First-principles data

With r2SCAN meta-GGA, we obtain for NaSbP2S6 (P21) a mean atoms-in-molecules (AIM) charge on Na of 0.89 e, a mean atoms-in-molecules (AIM) charge on Sb of 1.32 e, a mean atoms-in-molecules (AIM) charge on P of 1.39 e and a mean atoms-in-molecules (AIM) charge on S of -0.83 e.
Calculations on Au<sub>2</sub>Cu<sub>3</sub>La (P6/mmm, hexagonal) with r2SCAN meta-GGA yield a La 5d orbital occupancy per atom of 2.3, an occupied La 5d band centre relative to E<sub>F</sub> of -3.11 eV, a La 4f orbital occupancy per atom of 0.2, an occupied La 4f band centre relative to E<sub>F</sub> of -2.89 eV, a Cu 3d orbital occupancy per atom of 9.8 and an occupied Cu 3d band centre relative to E<sub>F</sub> of -2.80 eV.